First-principles data

| formula | space group | theory | remark | formation enthalpy [eV atom⁻¹] |
|---|---|---|---|---|
| Hf₂Pd₃PtAu₂ | C222 | r²SCAN | - | -0.82 |
| TiPtS₂Te₂ | P3m1 | DFT-LDA | doubtful: it includes the strain energy of another functional's geometry | -0.75 |
| CsK2Cu3As2 | R-3m | GGA-PBEsol | - | -0.28 |
| K₂CdSiTe₄ | I4̄2m | PET-MAD-S 1.6 (machine-learned potential) | - | -0.78 |